Relaxed structures from a DFT study of a free-standing (100) film of 6 cation layers cut from antipolar orthorhombic (Pbca) HfO2; indexed on a 10.0 × 5.2 × 5.0 Å cell, at -1.5% biaxial strain, bare

They can include metastable forms, forms that only their symmetry keeps from distorting, and reference structures, such as a clean host or a free molecule. Many lattices were held, and may come from another functional. Learned potentials proposed many of the starting structures, and made any amorphous part.

A film (12 Hf and 24 O atoms), relaxed in r2SCAN+rVV10:
36
Lattice="4.9659 0 0 0 5.1371 0 0 0 29.1" pbc="T T F"
O 2.672 4.216 7.017
O 0.231 1.817 7.205
Hf 1.492 0.385 7.925
Hf 3.906 3.03 8.128
O 0.008 4.609 8.85
O 2.613 1.661 8.986
O 2.57 4.266 9.604
O 4.917 2.165 9.925
Hf 3.832 0.449 10.516
Hf 1.471 3.073 10.816
O 0.564 5.059 11.449
O 2.844 1.787 11.677
O 2.939 4.31 12.284
O 0.565 2.902 12.651
Hf 3.607 2.649 13.392
Hf 1.132 4.852 13.403
O 4.783 1.072 14.333
O 2.34 1.212 14.343
O 2.346 3.706 14.744
O 4.809 3.792 14.836
Hf 1.074 2.262 15.686
Hf 3.532 0.039 15.778
O 1.654 0.541 16.68
O 4.22 1.832 16.679
O 1.758 3.195 17.395
O 4.136 4.501 17.594
Hf 3.439 2.543 18.365
Hf 1.041 4.769 18.504
O 2.271 1.145 19.207
O 4.934 3.198 19.538
O 2.384 3.635 20.043
O 0.008 0.629 20.158
Hf 1.243 2.068 20.931
Hf 3.804 4.544 21.161
O 2.554 0.833 21.871
O 0.061 3.272 22.083

A film (12 Hf and 24 O atoms), relaxed in r2SCAN+rVV10:
36
Lattice="4.9659 0 0 0 5.1371 0 0 0 29.2" pbc="T T F"
O 2.605 3.584 7.003
O 0.166 1.168 7.158
Hf 1.431 4.898 7.912
Hf 3.846 2.387 8.091
O 4.93 3.945 8.812
O 2.559 1.03 8.989
O 2.54 3.62 9.6
O 4.905 1.449 9.842
Hf 3.822 4.94 10.5
Hf 1.421 2.392 10.802
O 0.412 4.074 11.451
O 2.747 1.084 11.739
O 2.802 3.679 12.182
O 0.351 1.457 12.466
Hf 1.482 4.972 13.138
Hf 3.808 2.379 13.429
O 0.168 3.782 14.113
O 2.375 1.261 14.407
O 2.589 3.875 14.792
O 4.797 1.354 15.087
Hf 1.157 2.757 15.77
Hf 3.482 0.164 16.061
O 4.613 3.678 16.734
O 2.161 1.456 17.017
O 2.217 4.051 17.46
O 4.552 1.061 17.749
Hf 3.543 2.743 18.397
Hf 1.141 0.194 18.7
O 0.059 3.685 19.358
O 2.424 1.514 19.6
O 2.405 4.104 20.211
O 0.035 1.188 20.388
Hf 1.119 2.745 21.109
Hf 3.534 0.235 21.289
O 4.799 3.964 22.043
O 2.36 1.549 22.197
